{"compound": "HfRuSi", "space_group": "Pnma", "system": "(100) surface, 9.5 Å film", "method": "PET-OMAD-S (machine-learned potential)", "specific surface energy [J/m²]": 2.63}
{"compound": "SrAgCu", "space_group": "P-6m2", "system": "(11-20) surface, 8.9 Å film", "method": "DFT-HSE06", "remark": "doubtful: it includes the strain energy of another functional's geometry", "specific surface energy [J/m²]": 0.72}
{"compound": "lead monotelluride (PbTe)", "space_group": "P63/mmc", "system": "(11-20) surface plane, film thickness 6.7 Å", "method": "DFT (LDA)", "remark": "doubtful: it includes the strain energy of another functional's geometry", "specific surface energy [J/m²]": 0.57}
{"compound": "(001) TaAsTe surface", "space_group": "Immm", "system": "film thickness 19.3 Å", "method": "DFT-HSE06", "remark": "doubtful: it includes the strain energy of another functional's geometry", "specific surface energy [J/m²]": 1.27}
{"compound": "KAgF5", "space_group": "C2/m", "system": "(100) surface, 4.2 Å film", "method": "DFT-HSE06", "remark": "doubtful: it includes the strain energy of another functional's geometry", "specific surface energy [J/m²]": 0.06}
{"compound": "(110) Ca4ZnAl surface", "space_group": "P4/mmm", "system": "film thickness 7.8 Å", "method": "DFT-r2SCAN", "specific surface energy [J/m²]": 0.63}
{"compound": "(11-20) Hf2TiNbN4 surface", "space_group": "R3m", "system": "film thickness 4.7 Å", "method": "DFT-PBEsol", "specific surface energy [J/m²]": 2.88}
{"compound": "silver antimony disulfide (AgSbS2)", "space_group": "Pnma", "system": "(100) surface plane, film thickness 12.3 Å", "method": "r2SCAN+D3(BJ)-ATM+SOC", "remark": "doubtful: it includes the strain energy of another functional's geometry", "specific surface energy [J/m²]": 0.49}
{"compound": "PrMn2Ge2", "space_group": "I4/mmm", "system": "(100) surface, 3.9 Å film", "method": "DFT-r2SCAN", "remark": "doubtful", "specific surface energy [J/m²]": 1.31}
{"compound": "Cu2O3", "space_group": "Fdd2", "system": "(010) surface, 5.9 Å film", "method": "DFT-r2SCAN", "specific surface energy [J/m²]": 1.33}
{"compound": "(11-20) CsKZn2As2 surface", "space_group": "P-3m1", "system": "film thickness 4.2 Å", "method": "DFT-PBEsol", "specific surface energy [J/m²]": 0.40}
{"compound": "(11-20) K2CuCoH6 surface", "space_group": "P-3m1", "system": "film thickness 8.3 Å", "method": "DFT-PBEsol", "specific surface energy [J/m²]": 0.41}
{"compound": "(001) MoSi2O6 surface", "space_group": "C2/c", "system": "film thickness 4.9 Å", "method": "DFT-r2SCAN", "specific surface energy [J/m²]": 2.01}
{"compound": "(110) RhCoZnSn surface", "space_group": "F-43m", "system": "film thickness 8.6 Å", "method": "DFT (LDA)", "remark": "doubtful: it includes the strain energy of another functional's geometry", "specific surface energy [J/m²]": 1.58}
{"compound": "(10-10) Hf2TlC MAX phase surface", "system": "film thickness 5.7 Å", "method": "DFT-HSE06", "remark": "doubtful: it includes the strain energy of another functional's geometry", "specific surface energy [J/m²]": 2.18}
{"compound": "TaTi2O6", "space_group": "P-31m", "system": "(11-20) surface, 5.0 Å film", "method": "SevenNet-0 (machine-learned potential)", "specific surface energy [J/m²]": 0.77}